Mg$_{6}$N$_{2}$PSb [No. 123]
functional: GGA-PBEsol
density: 3.540 g/cm³
mean distance to the nearest neighbour: 2.282 Å
lattice constant a: 4.246 Å
lattice constant c: 8.498 Å
mean distance from the Mg site to its 2 nearest neighbours: 2.124 Å

Tl$_{2}$ScP$_{2}$As [No. 187]
functional: PBE+D3(BJ)
density: 5.822 g/cm³
mean distance to the nearest neighbour: 2.617 Å
lattice constant a: 4.512 Å
lattice constant c: 9.556 Å
mean distance from the Tl site to its 4 nearest neighbours: 2.727 Å

RbLiTa2O6 [R32]
functional: GGA-PBE
density: 7.184 g/cm³
mean distance to the nearest neighbour: 2.131 Å
lattice constant a: 5.629 Å
lattice constant c: 13.90 Å
mean distance from the Rb site to its 12 nearest neighbours: 2.829 Å

Sn$_{2}$NbHfTe$_{8}$ [No. 8]
functional: PBE+D3(BJ)
density: 7.188 g/cm³
mean distance to the nearest neighbour: 2.849 Å
lattice constant a: 25.66 Å
lattice constant b: 3.837 Å
lattice constant c: 7.408 Å
β of the conventional cell: 104.3 °

L11 NiCu
functional: GGA-PBEsol
density: 9.421 g/cm³
mean distance to the nearest neighbour: 2.474 Å
lattice constant a: 2.474 Å
lattice constant c: 12.20 Å
mean distance from the Cu site to its 12 nearest neighbours: 2.479 Å

NiLi$_{3}$C$_{4}$ [No. 71]
functional: GGA-PBEsol
density: 2.685 g/cm³
mean distance to the nearest neighbour: 1.731 Å
lattice constant a: 3.417 Å
lattice constant b: 4.210 Å
lattice constant c: 10.97 Å
mean distance from the Li site to its first shell of neighbours: 2.295 Å

KInSe2 [I-42d]
functional: GGA-PBEsol
density: 4.062 g/cm³
mean distance to the nearest neighbour: 2.748 Å
lattice constant a: 7.509 Å
lattice constant c: 9.043 Å
mean distance from the K site to its 4 nearest neighbours: 3.239 Å

SnSF2 [P4/mmm]
functional: r²SCAN
density: 3.805 g/cm³
lattice constant c: 4.749 Å

HfZn$_{2}$SiO$_{6}$ [No. 146]
functional: GGA-PBEsol
density: 7.201 g/cm³
mean distance to the nearest neighbour: 1.867 Å
lattice constant a: 5.063 Å
lattice constant c: 13.51 Å
mean distance from the Si site to its 6 nearest neighbours: 1.813 Å

ZnNaAgSnSe4 [C2], at 2 GPa
functional: GGA-PBE
density: 5.284 g/cm³
mean distance to the nearest neighbour: 2.562 Å
mean distance from the Zn site to its 8 nearest neighbours: 3.031 Å

PbH2 [Fm-3m]
functional: r²SCAN
density: 7.867 g/cm³
mean distance to the nearest neighbour: 2.430 Å
lattice constant a: 5.611 Å
mean distance from the Pb site to its 8 nearest neighbours: 2.430 Å

cubic Laves phase Zn$_{2}$Mg
functional: GGA-PBE
density: 5.135 g/cm³
mean distance to the nearest neighbour: 2.758 Å
lattice constant a: 7.375 Å
mean distance from the Mg site to its 16 nearest neighbours: 3.092 Å
observed: Zn2Mg (η', distorted Ni2In (B8_2) type, P21/m): density 4.34 g/cm³ (density from lattice constants, precipitate in Al-Zn-Mg alloy, electron diffraction)